First-principles data

| Compound | Symmetry | System | Functional | Remark | Electron work function [eV] |
|---|---|---|---|---|---|
| MgRh2Bi4 | No. 166 | (10-11) surface, 3.9 Å film | HISS | - | 4.54 |
| Pd8GaTe2 | No. 2 | (001) surface, 12.7 Å film | r2SCAN+SOC | doubtful: the cells may differ in a second way, such as a distortion that only some of them made, so their differences needn't come from the stated change | 4.69 |
| YNiCu | No. 51 | (100) surface, 10.0 Å film | optPBE-vdW | - | 3.85 |
| BaZnGa | P63/mmc | (11-20) surface, 6.5 Å film | DFT-HSE06 | - | 2.91 |
| ScNiC2 | - | (100) film, about 8 Å thick, with Fe for the outermost Ni | DFT-PBEsol | - | 3.95 |
| Sb3Se4 | - | 2D slab | DFT (LDA) | doubtful | 4.84 |
| Zn3In | - | (001) film, about 8 Å thick, with Cd for the outermost In | DFT (LDA) | - | 4.46 |
| AgZnGa | No. 107 | (100) surface, 12.1 Å film | DFT-r2SCAN | - | 4.11 |
| MoP | No. 109 | (110) surface, 7.9 Å film | r2SCAN+SOC | - | 4.42 |
| Ba2Au2SnAs | No. 187 | (11-20) surface, 6.9 Å film | DFT-r2SCAN | - | 3.34 |
| ZrTiMo2C4 | No. 12 | (010) surface, 7.7 Å film | DFT-r2SCAN | - | 3.66 |
| Hf2MnRh | - | (110) film, about 9 Å thick, with Cu for the outermost Mn | DFT-r2SCAN | - | 4.08 |
| YWC2 | No. 62 | (110) surface, 5.8 Å film | DFT-PBEsol | - | 3.79 |
| TiPtAu | P4/nmm | (101) surface, 9.3 Å film | DFT-HSE06 | - | 4.89 |
| SrAgCu | - | (11-20)-oriented slab, about 11 Å thick, with Au for the outermost Ag | BLYP | - | 2.41 |
| Y3Se2 | R-3c | (10-11) surface, 5.7 Å film | DFT-r2SCAN | - | 2.95 |